Within PET-OMat-S (machine-learned potential), monoclinic Ti2VZrGe2Si6 (C2, monoclinic) is found to have a mean atomic volume of 14.9 Å3/atom. tetragonal ordered FeSe0.5Te0.5 (P4mm, tetragonal) ((001) biaxial strain, ε = -1.2%) was studied in rev-vdW-DF2, where its magnetic moment per atom equals 0.89 Bohr magnetons per atom. Within DFT (PBE), hexagonal ordered Hf0.5Zr0.5N (P-6m2, hexagonal) is found to have a formation energy from the elements of -1.71 eV atom⁻¹. ScInAl2N4 (P-42m) was studied in DFT (PBE), where its effective mass of electrons equals 0.26 m0. Within MACE-MPA-0 (machine-learned potential), monoclinic CuSbSe2O8 (Pm, monoclinic) (remark: without LO-TO splitting) is found to have a highest Γ-point phonon frequency of 779 cm⁻¹. Within DFT (PBEsol), tetragonal VLiBr4 (I41md, tetragonal) is found to have a magnetic moment per atom of 0.33 Bohr magnetons per atom. Within MACE-MPA-0 (machine-learned potential), orthorhombic CuAuLa2Se4 (Pma2, orthorhombic) is found to have a mean atomic volume of 25.2 Å3/atom. rhombohedral ordered InP0.5Sb0.5 (R3m, rhombohedral) was studied in DFT (PBE), where its mean density of states in a window of roughly ±0.2 eV centred on EF equals 0.049 states/eV per atom. orthorhombic W6Ta (Fmmm, orthorhombic) was studied in DFT (PBEsol), where its mean atomic volume equals 16.0 Å3/atom. Within DFT (PBE), tetragonal TiSnBa2O6 (P4/mmm, tetragonal) (same cell size and shape as Pb2SnTiO6) (remark: doubtful) is found to have an effective mass of electrons of 0.67 m0. orthorhombic Ni2PtPd (Cmmm, orthorhombic) was studied in LAK, where its magnetic moment per atom equals 0.64 Bohr magnetons per atom. rhombohedral Cd7S6Se (R3m, rhombohedral) ((0001) biaxial strain, ε = -1%) was studied in DFT (PBE), where its theoretical min. direct gap equals 0.647 eV. Within DFT (PBEsol), Ti2TaNbCo8 (R3m) is found to have a mean density of states in a window of roughly ±0.4 eV centred on EF of 1.412 states/eV per atom. Within PET-MAD-S 1.6 (machine-learned potential), orthorhombic Al2NP (Pmc21, orthorhombic) is found to have an elastic-constant Debye temperature TD of 694.1 K. fluorite-type Al2Cu (Fm-3m) (at 20 GPa) was studied in PET-OMat-S (machine-learned potential) (remark: without LO-TO splitting), where its highest Γ-point phonon frequency equals 358 cm⁻¹. Within DFT (PBE), tetragonal SnInAg9Sb (P4mm, tetragonal) (uniaxially strained by +1.6% along [110]) is found to have a strain averaged over the two transverse directions of -0.534 %.